We ran r2SCAN+rVV10 with HSE06 band edges on R-3m NaYS2(0001) on I41/amd YPO4(100) and found that its ΔEv (NaYS₂ relative to YPO₄) is 4.33 eV and its ΔEc (NaYS₂ relative to YPO₄) is -0.355 eV.

When P42/nmc HgI2(001) on Pm-3m RbCaF3(100) is calculated with r2SCAN+rVV10 with HSE06 band edges, the ΔEv (HgI₂ relative to RbCaF₃) is 2.65 eV and the ΔEc (HgI₂ relative to RbCaF₃) is -4.29 eV.

When the cubic CuI(110)/hexagonal CdS(112̄0) heterointerface is calculated with r2SCAN+rVV10 with HSE06 band edges, the ΔEv (CuI relative to CdS) is 1.42 eV and the ΔEc (CuI relative to CdS) is 1.78 eV.

When the orthorhombic GeSe(100)/orthorhombic BeSiN₂(010) heterointerface, fit 3 is calculated with r2SCAN+rVV10 with HSE06 band edges, the ΔEv (GeSe relative to BeSiN₂) is 2.60 eV and the ΔEc (GeSe relative to BeSiN₂) is -2.57 eV.